Simulation summary

HSE06 gives a neutral H vacancy (2-fold site) in BaCa2Ti2H14 in I4/mmm (38-atom cell) a mean outward displacement of first-shell atoms from the defect site of 0.061 Å and a maximum atomic displacement in the host lattice of 1.922 Å. r²SCAN+rVV10 gives a neutral Nb vacancy in Nb2PtS4Se2 in C2/m (supercell of 27 atoms) a mean outward displacement of first-shell atoms from the defect site of -0.124 Å and a maximum atomic displacement in the host lattice of 1.495 Å. r²SCAN predicts that a neutral Sb vacancy (next to 2 Sc and 4 Y) in Y5Sc3Sb8 in R-3m (32-atom cell) has a mean outward displacement of first-shell atoms from the defect site of 0.029 Å and a maximum atomic displacement in the host lattice of 0.110 Å. r²SCAN predicts that a neutral N vacancy (site 4 of 5) in Al2GaN5Sc2 in R3m (supercell of 40 atoms) has a mean outward displacement of first-shell atoms from the defect site of 0.057 Å and a maximum atomic displacement in the host lattice of 0.077 Å. r²SCAN gives a neutral Cd vacancy in CdGa2Se2Te2 in C2 (supercell of 35 atoms) a mean outward displacement of first-shell atoms from the defect site of -0.269 Å and a maximum atomic displacement in the host lattice of 0.499 Å. r²SCAN predicts that a neutral Zr vacancy (next to 12 Zr) in Zr6AuAg in I4/mmm (32-atom cell) has a mean outward displacement of first-shell atoms from the defect site of -0.018 Å and a maximum atomic displacement in the host lattice of 0.088 Å. r²SCAN gives a neutral O vacancy (2-fold site) in As2BaCa2O8 in R-3 (supercell of 26 atoms) a mean outward displacement of first-shell atoms from the defect site of -0.133 Å and a maximum atomic displacement in the host lattice of 0.232 Å. r²SCAN gives a neutral Sc vacancy (15-fold site) in Sc10As3Se3 in P31m (48-atom cell) a mean outward displacement of first-shell atoms from the defect site of -0.020 Å and a maximum atomic displacement in the host lattice of 0.125 Å. r²SCAN gives a neutral In vacancy (site 1 of 4) in In6N5As in Cm (36-atom cell) a mean outward displacement of first-shell atoms from the defect site of -0.299 Å and a maximum atomic displacement in the host lattice of 2.208 Å. r²SCAN gives a neutral Si vacancy in Co4Fe3Si in I4/mmm (supercell of 32 atoms) a mean outward displacement of first-shell atoms from the defect site of -0.004 Å and a maximum atomic displacement in the host lattice of 0.038 Å. r²SCAN gives a neutral H vacancy (2-fold site) in Cu2H3KO10Se2 in C2/m (supercell of 36 atoms) a mean outward displacement of first-shell atoms from the defect site of 0.221 Å and a maximum atomic displacement in the host lattice of 0.238 Å. r²SCAN gives a neutral Si vacancy (next to 3 Pt) in IrMg4PtSi2 in P-6m2 (supercell of 32 atoms) a mean outward displacement of first-shell atoms from the defect site of 0.160 Å and a maximum atomic displacement in the host lattice of 0.168 Å. r²SCAN gives a neutral O vacancy (3-fold site) in BaCaO8Ru2 in R-3 (supercell of 36 atoms) a mean outward displacement of first-shell atoms from the defect site of 0.205 Å and a maximum atomic displacement in the host lattice of 0.806 Å. r²SCAN predicts that a neutral Co-on-Ti antisite defect (site 2 of 3) in Co6ScTi5 in Immm (supercell of 24 atoms) has a mean outward displacement of first-shell atoms from the defect site of 0.035 Å and a maximum atomic displacement in the host lattice of 0.096 Å. r²SCAN predicts that a neutral Co vacancy in CoCrRu2 in P4/mmm (supercell of 32 atoms) (remark: doubtful) has a mean outward displacement of first-shell atoms from the defect site of -0.011 Å and a maximum atomic displacement in the host lattice of 0.027 Å. r²SCAN predicts that a neutral N vacancy in filled β-manganese Co2Mo3N (supercell of 24 atoms) has a mean outward displacement of first-shell atoms from the defect site of -0.087 Å and a maximum atomic displacement in the host lattice of 0.138 Å. r²SCAN predicts that a neutral Ti vacancy (next to 3 C and 3 N) in CHf2N3Ti2 in R3m (supercell of 32 atoms) has a mean outward displacement of first-shell atoms from the defect site of 0.092 Å and a maximum atomic displacement in the host lattice of 0.118 Å. r²SCAN gives a neutral P vacancy (next to 4 Mn) in La2Mn3P4Rh in P-4m2 (supercell of 30 atoms) a mean outward displacement of first-shell atoms from the defect site of -0.047 Å and a maximum atomic displacement in the host lattice of 0.347 Å. r²SCAN predicts that a neutral Cl vacancy (next to 1 Ag) in AgAuCl6Fr2 in I4/mmm (supercell of 30 atoms) has a mean outward displacement of first-shell atoms from the defect site of 0.166 Å and a maximum atomic displacement in the host lattice of 0.273 Å. r²SCAN gives a neutral Au vacancy in Au3HfNaTe4 in P-43m (supercell of 36 atoms) a mean outward displacement of first-shell atoms from the defect site of -0.078 Å and a maximum atomic displacement in the host lattice of 0.111 Å. r²SCAN+rVV10 gives a neutral Ta-on-Mo antisite defect (site 3 of 3) in Mo3S7TaTe in P3m1 (supercell of 36 atoms) a mean outward displacement of first-shell atoms from the defect site of 0.026 Å and a maximum atomic displacement in the host lattice of 0.032 Å. r²SCAN predicts that a neutral As-on-Se antisite (site 1 of 2) in Y6GaAs2Se3 in C2/m (36-atom cell) has a mean outward displacement of first-shell atoms from the defect site of -0.054 Å and a maximum atomic displacement in the host lattice of 0.068 Å. r²SCAN gives a neutral Te-on-Se antisite (site 1 of 2) in Zn4Se3Te in Amm2 (32-atom cell) a mean outward displacement of first-shell atoms from the defect site of 0.130 Å and a maximum atomic displacement in the host lattice of 0.149 Å. r²SCAN predicts that a neutral Mg vacancy (site 1 of 3) in FeMg6O8V in P4/mmm (supercell of 32 atoms) has a mean outward displacement of first-shell atoms from the defect site of 0.121 Å and a maximum atomic displacement in the host lattice of 0.170 Å.